Computed values

With HSE06, we obtain for a vanadium interstitial defect in diamond cubic silicon (space group Fd-3m) (charge +1, spin 2, about D2d symmetry, nucleus: Si with 4 Si at 2.35 to 2.36 Å, 4.52 Å from the atom with the most spin, mean of 8 alike) (remark: the ground state is unsure) a spin density integrated over the atom's Voronoi cell of 0.006 electrons, a s contribution to the site's PAW-sphere spin magnetisation of 0.002 electrons, a Np↑ − Np↓ in the atom's PAW sphere of -0.001 electrons and a d-projected spin magnetization within the atom's PAW sphere of 0.001 electrons.